Calculated properties

- TaWSSe₃ (space group P3m1, #156), +0.75% biaxial strain in the (0001) plane: PBE+D3(BJ) computed E_g 0.00 eV
- Rb₄Si₂GeCS₂ (space group Cm, #8), +2.4% uniaxial strain along [100]: GLLB-SC computed E_g 2.72 eV
- LaYAl₂O₆ (space group R32, #155), +2% biaxial strain in the (0001) plane: HSE06@PBE computed E_g 6.71 eV
- W₃ReS₄Se₄ (space group P3m1, #156), +2% biaxial strain in the (0001) plane: rev-vdW-DF2 computed E_g 0.00 eV
- CdAlGaTe₄ (space group I-4, #82): PBE computed E_g 1.59 eV
- InS (space group P-6m2), +1.5% biaxial strain in the (0001) plane: PBE computed E_g 0.48 eV; vs measured: unstrained InS (β, orthorhombic, Pnnm): band gap 2.07 eV (indirect)
- GaAlPSb (space group Pmm2, #25): PW91 computed E_g 0.29 eV
- IrCu (space group R-3m, #166): r2SCAN+D3(BJ) computed E_g 0.00 eV